First-principles data

compound	symmetry	method	E_f [eV/atom]
NbRu2Zn	P4/mmm, No. 123	r²SCAN	-0.32